Simulation summary

Formula  Symmetry  Functional  N(E<sub>F</sub>) including spin-orbit coupling [per eV per atom]
Rh2SiSb  Pmn21  r2SCAN meta-GGA  0.21
YAgCuTe<sub>3</sub>  P2<sub>1</sub>/m, #11  r2SCAN+rVV10  0.45